The reaction Mo(cht)(CO)3 → Mo(cht)(CO)2* + CO (Mo(cht)(CO)3 = tricarbonyl(cycloheptatriene)molybdenum) on SiOCH model surface of methylated a-SiO2 (2.8 Si-CH3/nm², 1.4 OH/nm²) (simulation cell cross-section 1.45 nm²) was studied in r2SCAN+rVV10 (remark: one patch of a glass that a learned potential made; the slab may have a lower form), where its Bader charge of the reacting O atom at the transition state equals -1.44 e, its Bader charge of the reacting Mo atom at the transition state equals 1.40 e and its Bader charge of the reacting C atom at the transition state equals 1.07 e. The etch step *HfF4 + *O + HF(g) + HF(g) → *HfF4-F + *O-H + HF(g) (HF splitting its H-F bond over HfF4 and O, with a second HF as the proton's relay) on amorphous HfO2 with 6.7 F per nm² (at a site where one Hf atom starts bonded to O at 1.96, O at 2.03, O at 2.03, F at 2.16, F at 2.18, F at 2.25, F at 2.43 Å, 1.19 nm² cell) was studied in r2SCAN+rVV10 (remark: one patch of a glass that a learned potential made; one site of one small amorphous model; the saddle covers only a later part of the step; the saddle may be that of another motion; the surface is metastable, as it has a lower form), where its Bader charge of the reacting O atom at the transition state equals -1.30 e and its Bader charge of the reacting Hf atom at the transition state equals 2.82 e. The reaction Mo(MeCp)(CO)2(NO) → Mo(MeCp)(CO)(NO)* + CO (Mo(MeCp)(CO)2(NO) = dicarbonyl(methylcyclopentadienyl)(nitrosyl)molybdenum) at a full inhibitor layer of bis(dimethylamino)dimethylsilane (bound by SiMe2(NMe2)2 + H* → SiC4H12N* + C2H7N; 1.8 per nm²) on amorphous Al2O3 with 7.2 OH/nm² (simulation cell cross-section 1.11 nm²) was studied in r2SCAN+rVV10 (remark: an unconfirmed saddle; one patch of a glass that a learned potential made; the slab has a lower form), where its Bader charge of the reacting O atom at the transition state equals -1.43 e, its Bader charge of the reacting Mo atom at the transition state equals 1.71 e and its Bader charge of the reacting C atom at the transition state equals 0.99 e.